Calculated properties

At the optB88-vdW//rev-vdW-DF2 level, the surface reaction RhCl(CO)2(ads) + B(ads) → Rh(CO)2(ads) + BCl(ads) on Rh(100) (remark: the same calculation in rev-vdW-DF2 missed its lab check) shows a barrier height from the separately adsorbed reactants of 0.72 eV.

At the RPBE//rev-vdW-DF2 level, the reaction CH3OH* + Br* → CH3O* + HBr* on Mo(321) precovered with 6.3 Br per nm² (1.11 nm² cell) shows a barrier height from the separately adsorbed reactants of 0.81 eV and a reverse E_a relative to isolated adsorbed products of 0.48 eV.

According to optB88-vdW//rev-vdW-DF2, H transfer from N2H4* to hfac* to form Hhfac* and NH2NH* on the Ir(100) surface (Hhfac: hexafluoroacetylacetone (enol), hfac: hexafluoroacetylacetonate) (remark: the same calculation in rev-vdW-DF2 missed its lab check) has a barrier height from the separately adsorbed reactants of 0.35 eV.

According to RPBE//rev-vdW-DF2, the reaction Ru(C6H6)(chd)* + O* → Ru(C6H6)* + cyclo[CH(O)CH2CH2CHCHCH]* on Ru(10-11) (chd: 1,3-cyclohexadiene) (remark: the path may rise further; only an estimate, as no saddle converged) has a barrier height from the separately adsorbed reactants of 1.85 eV.

According to rev-vdW-DF2, the reaction Co(tmeda)Cl* + Al(C2H5)3Cl* → Co(tmeda)(C2H5)Cl* + Al(C2H5)2Cl* on Al/Co-terminated CoAl(110) (tmeda: tetramethylethylenediamine) (remark: this method missed its lab check; the program warned about an electronic state; only an estimate, as no saddle converged) has a barrier height from the separately adsorbed reactants of 2.22 eV.

According to RPBE//rev-vdW-DF2, the reaction of adsorbed MoF5 with adsorbed SiH3 to adsorbed MoF4 and adsorbed SiH3F on Mo/Si-terminated tetragonal MoSi2(110) (remark: a lower path, on which other bonds change too, may exist) has a barrier height from the separately adsorbed reactants of 0.96 eV.

According to rev-vdW-DF2, the MoOCl4* + SiCl3* → MoOCl3* + SiCl4* step on the (110) surface of Mo5Si3 with Si termination (remark: this method missed its lab check; the barrier may be too low, as DFT didn't follow the whole path; a much lower path may exist) has a barrier height from the separately adsorbed reactants of 1.26 eV.

According to optB88-vdW//rev-vdW-DF2, the reaction Ni(Me-amd)2* + H* → Ni(Me-amd)* + HMe-amd* on Al-terminated NiAl(100) (HMe-amd: N,N'-dimethylacetamidine, Me-amd: N,N'-dimethylacetamidinate) (remark: the same calculation in rev-vdW-DF2 missed its lab check; a lower path, on which other bonds change too, may exist; the barrier may be far too high, as the path may not begin at the reactant's lowest pose) has a barrier height from the separately adsorbed reactants of 1.66 eV.